First-principles data

r2SCAN meta-GGA run on [11̄0]-tilt symmetric (115) grain boundary in MoSi₂ (C11b structure) finished: closest Mo-Mo approach = 2.65 angstrom, minimum Mo-Si distance = 2.46 angstrom, closest Si-Si approach = 2.28 angstrom
r2SCAN meta-GGA run on Σ3(11 11 4̄)/(1 1 16)[11̄0] asymmetric tilt GB in bcc Mo finished: closest Mo-Mo approach = 2.46 angstrom
r2SCAN meta-GGA run on the (30-31) twin boundary in WC-type MoP finished: closest Mo-Mo approach = 2.95 angstrom, minimum Mo-P distance = 2.38 angstrom, closest P-P approach = 2.12 angstrom